[r²SCAN] CoPtNi2Si4 (space group I4mm), (001) biaxial strain, ε = +1.2%: volume = 12.1 Å³ per atom
[DD-PBE0] LiHf2N3 (space group P-3m1): computed band gap = 2.69 eV
[HSE06] Y5NiSe4 (space group I4/m), +0.8% biaxial strain in the (001) plane: density of states within about 0.2 eV of the Fermi level = 0.567 states/eV per atom, energy relative to the unstrained cell = 1.598 meV/atom, mean in-plane stress, positive in tension = 1.284 GPa
[TASK] BaCu2SiTe4 (space group I222): hole mass (harmonic mean over directions) = 0.491 m_e
[TASK] ZnSiPSb (space group Cc), on the lattice of ZnSiPAs: computed band gap = 1.08 eV
[LAK] Ca2PdAu3Al2 (space group P3m1): density of states within about 0.2 eV of the Fermi level = 0.437 states/eV per atom
[MS-PBEl] Ge9Si2C (space group P3m1): volume = 20.7 Å³ per atom
[r²SCAN] Ti3Pt2NiSi3 (space group Imm2): volume = 16.0 Å³ per atom
[MACE-MPA-0 (machine-learned potential)] CrNi6Sb (space group P4/mmm), uniaxial strain ε = -0.8% along [110]: volume = 12.1 Å³ per atom
[PET-OMAD-S (machine-learned potential)] Nb5Ta (space group P-62m): formation energy = 0.31 eV per atom
[PET-OMAD-S (machine-learned potential)] Rh3Pb2S2 (space group R-3m), -0.8% biaxial strain in the (0001) plane: volume = 18.3 Å³ per atom
[PET-OMat-S (machine-learned potential)] Zr3CN2 (space group P-3m1): shear modulus (Hill average) = 140.8 GPa, Young's modulus (Hill average) = 349.6 GPa, energy relative to the P-6m2 order = -11.87 meV/atom, Poisson's ratio (Hill average) = 0.241, longitudinal speed of sound in a polycrystal = 7.703 km/s, transverse speed of sound in a polycrystal = 4.497 km/s